DFT results

β-Si₃N₄(0001) with surface densities of 6.0 nm⁻² for NH₂ and 6.0 nm⁻² for NH, band of the scissor of NH2 bonded to Si (4 modes per cell) at the reacting site before the step Ru(chd)(CO)3 → Ru(chd)(CO)2* + CO (chd = 1,3-cyclohexadiene), cell covering 1.5 square nanometres by PBEsol (remark: not checked against measurements) → IIR per cell (E ⊥ surface) 120 km/mol
amorphous InGaZnO₄ with 6.9 OH/nm², band of the Si-C stretch of CH3 bonded to Si (mixed with the rock of CH3 bonded to Si; 2 modes per cell) at the reacting site after the step O-H* + O-SiMe2(NMe2)* → (O)2SiMe2* + HNMe2 (earlier: SiMe2(NMe2)2 binds at O-H and loses NMe2 as HNMe2), cell covering 1.2 square nanometres by r2SCAN+rVV10 (remark: not checked against measurements; one small patch, and a learned potential made the glass; the product may have lower forms) → IIR per cell (E ⊥ surface) 3.7 km/mol